First-principles data

## a-Ti0.33Si0.67/Si interface model 4 with Sn_Si in plane 3 (site 2, 4 Si in the first shell)
r²SCAN results
dopant-induced volume change: 7.04 Å^3
energy remaining after the dopant is removed: 0.00033 eV
absolute residual volume change after dopant removal: 0.10 Å^3

## O hopping along O-Si⁴⁺-O in amorphous SiO2, model B (around 32: Si-O-Si 129° and 137°)
r2SCAN (VASP, relaxed, arrangements: 3) results
hop reaction energy (E_FS − E_IS): 0.150 eV

## phosphorus replacing silicon at site 1 (surrounded by 1 Ge and 3 Si) in atomic layer 3 of sample 2 of an amorphous Ti0.62(Si,Ge)0.38 contact on Si0.5Ge0.5
r2SCAN (VASP, unrelaxed, k points: 4) results
impurity segregation energy from the bulk: -0.62 eV
shift in the Schottky barrier for electrons: -0.512 eV

## expulsion of CF2 from F(H3SiO)2Si–CF3
CCSD(T) at the basis limit results
net energy change on reaction: 0.495 eV

## As for Si in the film (site 3, with 7 Ti and 1 Si as neighbours) at a contact of amorphous Ti0.50Si0.50 on Si, sample 7
HSE06+SOC results
impurity segregation energy from the bulk: -1.04 eV
shift in the Schottky barrier for electrons: -0.008 eV

## oxygen on a monolayer of Pd on Rh on Ir(111) at +1% strain
r2SCAN (our DFT code, four layers) results
E_ads(O) at 1/4 ML: -1.19 eV
ν(O–surface) at 1/4 ML coverage: 456 1/cm

## B hopping along Si³⁺-NH(for O)-Si⁴⁺ at a Si(110)/SiO2 interface, model E (across 2: Si-O-Si 121°) with charge +1
HSE06 (VASP, on relaxed structures, arrangements: 3) results
hop reaction energy (E_FS − E_IS): -0.210 eV

## Mo Σ13(320) GB with substitutional O at the large-volume site and substitutional S at the small-volume site
r²SCAN results
excess free volume: 0.950 Å
area-specific resistance: 1.043 fΩ m²

## oxidative addition of the H3CH2Si–OH bond to SiH2
ωB97M-V (PySCF) results
prereactive complex binding energy: 68.94 kJ/mol

## Σ5(210) copper grain boundary with carbon occupying interstitial position 1
LDA (SIESTA, on a learned potential's structure, single-ζ) results
area-specific resistance: 0.636 fΩ m²

## (10-12) ruthenium grain boundary containing a substitutional sulfur impurity at its compact site
r²SCAN results
segregation energy per point defect: -1.79 eV
GB energy: -0.66 J/m2
excess free volume: 0.620 Å
area-specific resistance: 0.504 fΩ m²

## adsorbed oxygen on a single-layer Re skin on Pt(111) (slab strained by +3%)
HSE06 (VASP) results
E_ads(O) at 1/4 ML: -3.94 eV
differential O adsorption energy from 1/4 to 1/2 ML: -3.45 eV
ΔΦ at 1/4 ML: -0.25 eV

## W Σ9(114) GB + V_W (loose site)
PET-MAD (a learned potential) results
segregation energy per point defect: -3.16 eV
excess free volume: 0.329 Å

## sulfur replacing silicon at site 2 (surrounded by 3 Ge and 1 Si) in atomic layer 4 of sample 4 of an amorphous Ti0.33(Si,Ge)0.67 contact on Si0.5Ge0.5
r²SCAN results
dopant-induced volume change: 8.02 Å^3
energy remaining after the dopant is removed: 0.00060 eV
absolute residual volume change after dopant removal: 0.14 Å^3

## a-Ti0.50Si0.50/Si interface model 3 with P_Si in plane 4 (site 1, 4 Si in the first shell)
a tunnelling model on HSE06+SOC results
log₁₀[ρ_c/(Ω cm²)]: -9.51

## (11-24) Ru GB with O solute in interstitial void 1
PET-MAD (a learned potential) results
segregation energy per point defect: -0.97 eV
excess free volume: 0.418 Å

## Σ5(210) copper grain boundary with sulfur occupying interstitial position 1
r²SCAN results
segregation energy per point defect: -1.25 eV
GB energy: -0.39 J/m2
excess free volume: 1.35 Å
area-specific resistance: 0.847 fΩ m²

## atomic oxygen on a Tc monolayer on Cu/Tc(0001)
HSE06 (VASP, free layers: 2, k points: 16, layers: 4) results
E_ads(O) at 1/4 ML: -4.02 eV
ΔΦ at 1/4 ML: -0.30 eV

## boron diffusion via the Si¹⁺-O-Si⁴⁺ pathway in Si(110)/SiO2 interface model A (across path 34, ∠Si-O-Si = 164°) at a strain of +0.7%
HSE06 (VASP, on relaxed structures, arrangements: 3, test path: True) results
migration barrier: 0.98 eV

## Σ3(112) tungsten grain boundary with hydrogen in interstice 3 and phosphorus replacing the host atom at the tight site
r2SCAN (VASP, on a learned potential's structure, cutoff ev: 450, mesh ang: 32, semicore: True) results
segregation energy per point defect: -0.46 eV

## formation of Cl3Si–SiH2–Cl by insertion of SiH2 into Cl3Si–Cl
CCSD(T) (Psi4, basis: cc-pV(T+d)Z) results
reaction energy ΔE: -212.44 kJ/mol

## Pt migration along the O-Si⁴⁺-O pathway at the Si(110)/SiO2 interface under -0.1% strain (model G, around site 18, Si-O-Si angles 137° and 153°)
HSE06 (VASP, on relaxed structures, arrangements: 3) results
hop reaction energy (E_FS − E_IS): 1.48 eV

## oxygen adsorbed on a single atomic layer of copper on iridium (111)
the mean of r2SCAN and BEEF-vdW results
E_ads(O) at 1/4 ML: -1.93 eV
differential O adsorption energy from 1/4 to 1/2 ML: -0.84 eV
incremental adsorption energy of O from 1/2 to 1 ML coverage: 0.47 eV
ΔΦ at 1/4 ML: 0.85 eV
ν(O–surface) at 1/4 ML coverage: 430 1/cm
energy to exchange the top two layers with adsorbed oxygen: 0.17 eV/atom

## O on Cu–Rh–Cu(111) under +1% strain
r2SCAN (our DFT code, four layers) results
E_ads(O) at 1/4 ML: -2.08 eV
differential O adsorption energy from 1/4 to 1/2 ML: -0.49 eV